DFT results

Within r2SCAN, SrPdMnGe2 [I-4m2] is found to have a unit-cell parameter a of 4.317 Å and a c of 10.70 Å.
Within r2SCAN+D3(BJ), monoclinic Ga6Te3SeS2 [Cm] is found to have a unit-cell parameter a of 17.51 Å, a b of 3.878 Å, a c of 10.07 Å, a density ρ of 4.788 g/cm^3, an average nearest-neighbor distance ⟨d_NN⟩ of 2.450 Å and an interaxial angle β in the conventional cell of 106.6 deg.